First-principles data

[SevenNet-l3i5 (machine-learned potential)] tetragonal Tl2AlGaS4 (space group #121): formation energy = -0.72 eV/atom
[optB88-vdW] SnAgIn (space group P4/nmm) (remark: doubtful: it includes the strain energy of another functional's geometry): formation energy = 0.10 eV/atom
[DFT-PBEsol] orthorhombic Ba2BiInS5 (space group #36): formation energy = -1.32 eV/atom
[DFT-r2SCAN] tetragonal MgNi2Ga (space group #123): formation energy = -0.28 eV/atom
[DFT-HSE06] orthorhombic SrLuAuS3 (space group #63): formation energy = -1.67 eV/atom
[MS-B86bl] hexagonal CoSi (space group #194) (remark: doubtful: it includes the strain energy of another functional's geometry): formation energy = -0.29 eV/atom [expt.: CoSi (P213): formation enthalpy = -100.8 kJ/mol, or -0.5224 eV/atom (298 K)]
[DFT-PBEsol] Ti2AgZn (space group I4/mmm): formation energy = -0.07 eV/atom
[DFT-r2SCAN] orthorhombic InGa2Sb3 (space group #36): formation energy = -0.21 eV/atom
[DFT (LDA)] rhombohedral La2IrNi (space group #160) (remark: doubtful: it includes the strain energy of another functional's geometry): formation energy = -0.38 eV/atom
[BEEF-vdW] Y4PdZn2Al (space group R-3m) (remark: doubtful: it includes the strain energy of another functional's geometry): formation energy = -0.52 eV/atom
[DFT-PBEsol] orthorhombic Ga4AlAs2Bi3 (space group #44): formation energy = -0.06 eV/atom
[r2SCAN+D4] tetragonal Cs5AgI4 (space group #139): formation energy = -1.51 eV/atom
[DFT-PBEsol] rhombohedral SrAu2Zn (space group #166): formation energy = -0.54 eV/atom
[DFT-HSE06] tetragonal TaW5Nb2 (space group #139): formation energy = -0.07 eV/atom
[DFT-r2SCAN] monoclinic CdZn5SSe5 (space group #8): formation energy = -0.84 eV/atom
[DFT-HSE06] orthorhombic BaSc2Te4 (space group #66): formation energy = -1.48 eV/atom
[BEEF-vdW] ZnGa2S4 (space group C2/m): formation energy = -0.72 eV/atom
[MACE-MPA-0+D3(BJ) (machine-learned potential)] BaSr3O3 (space group R3m): formation energy = -2.30 eV/atom
[DFT-PBEsol] triclinic In2LuAlSe4S2 (space group #1): formation energy = -0.91 eV/atom
[rev-vdW-DF2] monoclinic ordered HfSe1.5Te0.5 (space group #8) (remark: doubtful: it includes the strain energy of another functional's geometry): formation energy = -1.21 eV/atom
[DFT (LDA)] orthorhombic RaMg2S2O (space group #71) (remark: doubtful: it includes the strain energy of another functional's geometry): formation energy = -2.01 eV/atom
[PET-OMat-S (machine-learned potential)] tetragonal AuPt2Zn (space group #123): formation energy = -0.27 eV/atom
[DFT-PBEsol] tetragonal ReAlSi (space group #107): formation energy = -0.52 eV/atom
[PET-OMat-S (machine-learned potential)] Fe2PdPtNi4B4 (space group Amm2): formation energy = -0.15 eV/atom
[DFT-r2SCAN] tetragonal Sc2HfSnC (space group #123): formation energy = -0.80 eV/atom
[DFT-r2SCAN] Sn5STe4 (space group C2/m): formation energy = -0.27 eV/atom
[SevenNet-0 (machine-learned potential)] K2PdO3 (space group C2/m): formation energy = -0.91 eV/atom
[DFT-HSE06] trigonal Cs2NaRhCl6 (space group #164) (remark: doubtful: it includes the strain energy of another functional's geometry): formation energy = -1.62 eV/atom
[DFT-HSE06] Sr2CrWO6 double perovskite (space group #87): formation energy = -2.60 eV/atom
[DFT-HSE06] tetragonal LuScV2O8 (space group #119): formation energy = -3.06 eV/atom
[DFT-HSE06] trigonal Ti2Si3C5 (space group #156): formation energy = -0.20 eV/atom
[r2SCAN+rVV10] cubic Ti2PdAg (space group #225): formation energy = -0.16 eV/atom